Computed values

derived from the RPA on formation and cohesion (on r2SCAN's orbitals) gives triclinic PbRuF$_{6}$ (space group P-1, #2) a RPA formation energy per F atom of -2.65 eV.

derived from the RPA on formation and cohesion (on r2SCAN's orbitals) gives monoclinic Ag$_{2}$SnF$_{7}$ (space group C2/c, #15) a RPA formation energy per F atom of -2.62 eV.

derived from the RPA on formation and cohesion (on r2SCAN's orbitals) predicts that rhombohedral SrIrF$_{6}$ (space group R-3, #148) has a RPA formation energy per F atom of -3.29 eV.

derived from the RPA on formation and cohesion (on r2SCAN's orbitals) gives rhombohedral RbIrF$_{6}$ (space group R-3m, #166) a RPA formation energy per F atom of -2.55 eV.

derived from the RPA on formation and cohesion (on r2SCAN's orbitals) predicts that PbNiF6 (space group R-3) has a RPA formation energy per F atom of -2.65 eV.

derived from the RPA on formation and cohesion (on r2SCAN's orbitals) predicts that monoclinic InSnF$_{3}$ (space group Cm, #8) has a RPA formation energy per F atom of -3.42 eV.